Simulation summary

Sr2YScAg4Zn2 (space group C222) by OFR2 (remark: doubtful: it includes the strain energy of another functional's geometry) → enthalpy of formation -0.2 eV atom⁻¹
Nb5Ru (space group P4/mmm, No. 123) by PET-MAD-S 1.6 (machine-learned potential) → enthalpy of formation -0.1 eV atom⁻¹
HfZrRu2As2 (space group P-4m2) by SCAN+rVV10 → enthalpy of formation -0.7 eV atom⁻¹
BaCaAgAuBi2 (space group C2/m, No. 12) by HSE06 hybrid DFT (remark: doubtful: it includes the strain energy of another functional's geometry) → enthalpy of formation -0.8 eV atom⁻¹
Mg2BeZnSe4 (space group I-42m, No. 121) by GGA-PBEsol → enthalpy of formation -0.9 eV atom⁻¹
BaSrB2Se5 (space group P1, No. 1) by MACE-MPA-0 (machine-learned potential) → enthalpy of formation -1.0 eV atom⁻¹
Na2InLaIBr5 (space group P1, No. 1) by DFT-LDA (remark: doubtful: it includes the strain energy of another functional's geometry) → enthalpy of formation -1.7 eV atom⁻¹
Rb4IBr3F4 (space group Amm2, No. 38) by rSCAN (remark: doubtful: it includes the strain energy of another functional's geometry) → enthalpy of formation -2.0 eV atom⁻¹